Calculated properties

InGaZnO₄ in the amorphous state, nearest metal to an H on metal at interstitial H (charge -1)
functional: r²SCAN
remark: such values missed their lab check; a learned potential made the glass; some sites aren't minima in HSE06; some sites include a lasting rearrangement of the glass; most sites probably have a lower form
gallium-71 quadrupolar coupling magnitude C_Q averaged across 18 sites where the atom is gallium: 19.4 MHz
absolute ⁷¹Ga C_Q (lowest of 18 sites where that metal is Ga): 6.5 MHz
highest gallium-71 quadrupolar coupling magnitude C_Q across 18 sites where the atom is gallium: 36.7 MHz
standard deviation (1σ) of the magnitude of the ⁷¹Ga quadrupolar coupling constant C_Q over 18 sites where that atom is Ga: 9.0 MHz
mean absolute ⁷¹Ga quadrupolar coupling constant C_Q for the 8 GaO_4H_1 sites: 21.8 MHz

non-crystalline In–Ga–Zn oxide with [In]:[Ga]:[Zn] = 1:1:4, metal with a share of the trapped electrons at an O vacancy (charge 0)
functional: HSE06 on r2SCAN geometries
remark: such values missed their lab check; a learned potential made the glass; some sites include a lasting rearrangement of the glass
gallium-71 quadrupolar coupling magnitude C_Q averaged across 12 sites where the atom is gallium: 17.4 MHz
absolute ⁷¹Ga C_Q (lowest of 12 sites where that metal is Ga): 7.9 MHz
highest gallium-71 quadrupolar coupling magnitude C_Q across 12 sites where the atom is gallium: 34.8 MHz
standard deviation (1σ) of the magnitude of the ⁷¹Ga quadrupolar coupling constant C_Q over 12 sites where that atom is Ga: 7.5 MHz

amorphous Ga-Zn oxide (Ga:Zn = 5:1), nearest metal to an H on metal at an O vacancy holding two H (charge 0)
functional: HSE06 on r2SCAN geometries
remark: such values missed their lab check; a learned potential made the glass; some sites include a lasting rearrangement of the glass
gallium-71 quadrupolar coupling magnitude C_Q averaged across 16 sites where the atom is gallium: 20.2 MHz
absolute ⁷¹Ga C_Q (lowest of 16 sites where that metal is Ga): 10.3 MHz
highest gallium-71 quadrupolar coupling magnitude C_Q across 16 sites where the atom is gallium: 29.3 MHz
standard deviation (1σ) of the magnitude of the ⁷¹Ga quadrupolar coupling constant C_Q over 16 sites where that atom is Ga: 6.2 MHz
mean absolute ⁷¹Ga quadrupolar coupling constant C_Q for the 6 GaO_3H_1 sites: 21.2 MHz
mean absolute ⁷¹Ga quadrupolar coupling constant C_Q for the 3 GaO_3H_2 sites: 19.6 MHz

amorphous gallium-zinc oxide (1:1 Ga:Zn), metal with a share of the trapped electrons at an O vacancy (charge 0)
functional: LAK on r2SCAN geometries
remark: such values missed their lab check; a learned potential made the glass; some sites include a lasting rearrangement of the glass
gallium-71 quadrupolar coupling magnitude C_Q averaged across 38 sites where the atom is gallium: 23.6 MHz
absolute ⁷¹Ga C_Q (lowest of 38 sites where that metal is Ga): 11.3 MHz
highest gallium-71 quadrupolar coupling magnitude C_Q across 38 sites where the atom is gallium: 55.2 MHz
standard deviation (1σ) of the magnitude of the ⁷¹Ga quadrupolar coupling constant C_Q over 38 sites where that atom is Ga: 8.9 MHz

amorphous gallium-zinc oxide (2:1 Ga:Zn), nearest metal to an H on metal at interstitial H (charge -1)
functional: HSE06 on r2SCAN geometries
remark: such values missed their lab check; a learned potential made the glass; some sites include a lasting rearrangement of the glass; most sites probably have a lower form
highest gallium-71 quadrupolar coupling magnitude C_Q across 24 sites where the atom is gallium: 36.9 MHz
standard deviation (1σ) of the magnitude of the ⁷¹Ga quadrupolar coupling constant C_Q over 24 sites where that atom is Ga: 8.6 MHz
mean absolute ⁷¹Ga quadrupolar coupling constant C_Q for the 15 GaO_3H_1 sites: 21.3 MHz
mean absolute ⁷¹Ga quadrupolar coupling constant C_Q for the 8 GaO_4H_1 sites: 23.0 MHz

amorphous Ga-Zn oxide (Ga:Zn = 1:5), metal with a share of the trapped electrons at an O vacancy holding one H (charge -1; with two electrons trapped on metals)
functional: r²SCAN
remark: such values missed their lab check; a learned potential made the glass; some sites may ionize in a larger cell; most sites are probably less stable than at charge +1
gallium-71 quadrupolar coupling magnitude C_Q averaged across 14 sites where the atom is gallium: 23.1 MHz
absolute ⁷¹Ga C_Q (lowest of 14 sites where that metal is Ga): 12.1 MHz
highest gallium-71 quadrupolar coupling magnitude C_Q across 14 sites where the atom is gallium: 36.0 MHz
standard deviation (1σ) of the magnitude of the ⁷¹Ga quadrupolar coupling constant C_Q over 14 sites where that atom is Ga: 6.3 MHz